Calculated properties

| Compound | Symmetry | Functional | Lowest q = 0 optical phonon frequency ν_opt (minus sign if imaginary) [cm^-1] |
|---|---|---|---|
| Au₂Cd₃ intermetallic | P3̄m1, #164 | HSE03 | 57.24 |